First-principles data

| Compound | Symmetry | Case | Functional | Remark | Result |
|---|---|---|---|---|---|
| Fe3CoPtNi | P4mm | Al substituting for Fe (next to 4 Co, 4 Fe and 4 Pt), 16.7% Al | DFT-LDA | - | electronic DOS in a window of about ±0.4 eV centered on the Fermi energy 0.959 states/eV per atom; spin polarisation of the electronic states near the Fermi level -55.46 %; net spin magnetic moment per cell 18.04 μB; maximum spin magnetic moment on a single atom 2.746 μB |
| CaCl2-type vanadium dioxide | Pnnm, No. 58 | - | vdW-DF2 | - | electronic DOS in a window of about ±0.4 eV centered on the Fermi energy 0.531 states/eV per atom; spin polarisation of the electronic states near the Fermi level 92.28 %; maximum spin magnetic moment on a single atom 1.035 μB |
| TaNb5CN2 | Cm, No. 8 | - | r2SCAN meta-GGA | - | electronic DOS in a window of about ±0.4 eV centered on the Fermi energy 0.342 states/eV per atom; formation energy referenced to the P-31m phases of Ta6CN2 and Nb6CN2 -2.405 meV per atom |
| BiTaS4 | Cm, No. 8 | neutral vacancy on the tantalum sublattice, supercell of 36 atoms | r2SCAN+D3(BJ) | - | electronic DOS in a window of about ±0.4 eV centered on the Fermi energy 0.195 states/eV per atom |
| Au3Ag3Sn2 | Amm2 | - | r2SCAN+rVV10+SOC | - | electronic DOS in a window of about ±0.4 eV centered on the Fermi energy 0.295 states/eV per atom |
| IrNi3GeSi3 | Pm, No. 6 | gallium replacing silicon (next to 2 Ge, 1 Ir and 5 Ni), 1 out of 12 | optB88-vdW | - | electronic DOS in a window of about ±0.4 eV centered on the Fermi energy 0.289 states/eV per atom |
| CuGaSeS | P4/mmm, No. 123 | - | DFT (PBEsol) | - | electronic DOS in a window of about ±0.4 eV centered on the Fermi energy 0.368 states/eV per atom; formation energy referenced to the P4/mmm phases of CuGaSe2 and CuGaS2 1.323 meV per atom |
| FeNiO2 | P4/mmm | - | DFT-LDA | doubtful | electronic DOS in a window of about ±0.4 eV centered on the Fermi energy 1.160 states/eV per atom; spin polarisation of the electronic states near the Fermi level -51.78 % |
| Hf2Ti3CN4 | R3m, No. 160 | - | DFT (PBEsol) | - | electronic DOS in a window of about ±0.4 eV centered on the Fermi energy 0.337 states/eV per atom |
| W2MoSi6 | Fmmm | In substituting for Si (next to 3 Mo, 5 Si and 2 W), 1 in 18 | r2SCAN meta-GGA | - | electronic DOS in a window of about ±0.4 eV centered on the Fermi energy 0.192 states/eV per atom |
| Hf2Zr2CN3 | R3m, No. 160 | oxygen replacing nitrogen (next to 6 Zr), 1 out of 12 | DFT (PBEsol) | - | electronic DOS in a window of about ±0.4 eV centered on the Fermi energy 0.271 states/eV per atom |
| Pd5Pt3GeSi7 | Pm, No. 6 | - | SCAN | - | electronic DOS in a window of about ±0.4 eV centered on the Fermi energy 0.262 states/eV per atom |
| Ti3VSi8 | C222, No. 21 | hafnium replacing titanium (site 2 of 2), 1 out of 6 | optB88-vdW | - | electronic DOS in a window of about ±0.4 eV centered on the Fermi energy 0.308 states/eV per atom |
| Pt2Ga3 | P-3m1, No. 164 | tin replacing gallium (11-fold site), 16.7% Sn substitution | DFT (PBEsol) | - | electronic DOS in a window of about ±0.4 eV centered on the Fermi energy 0.199 states/eV per atom |
| VReS4 | P-6m2, No. 187 | antimony replacing sulfur (next to 3 Re), 6.25% Sb substitution | PBE+D3(BJ) | - | electronic DOS in a window of about ±0.4 eV centered on the Fermi energy 0.591 states/eV per atom |
| titanium diselenide (TiSe2) | - | antimony replacing titanium in a sheet, +3% in-plane biaxial strain, 25% Sb doping | DFT (PBEsol) | - | electronic DOS in a window of about ±0.4 eV centered on the Fermi energy 0.370 states/eV per atom |